{"compound": "SrPdSb (strontium palladium antimonide)", "space_group": "#187", "system": "(11-20) surface plane, 4.5 Å thick layer", "method": "DFT-HSE06", "remark": "doubtful: it includes the strain energy of another functional's geometry", "E_surf [J/m2]": 0.8}
{"compound": "La3NTe3", "space_group": "C2/m", "system": "P substituting for Te (next to 5 La and 1 Te), 5.56% P", "method": "DFT-HSE06", "theoretical largest spacing between adjacent energy levels near the Fermi level [eV]": 1.137, "theoretical E_gap (HOMO-LUMO) [eV]": 1.137, "total magnetization of the cell [μB]": 1, "maximum site-projected spin moment [μB]": 0.387}
{"compound": "CuInCrS4 (copper indium chromium sulfide)", "space_group": "#74", "system": "Fe at the Cu position (FeCu), substituted fraction x = 1/4", "method": "DFT-HSE06", "density of states N(E) averaged over approximately E_F ± 0.4 eV [states/eV per atom]": 0.136, "spin polarisation in the vicinity of the Fermi level [%]": 83.39, "total magnetization of the cell [μB]": 15, "maximum site-projected spin moment [μB]": 3.891}
{"compound": "Zn5S3Se2", "space_group": "#44", "system": "(1 0 0) surface plane, 5.8 Å thick layer", "method": "N12", "theoretical bandgap [eV]": 2.5}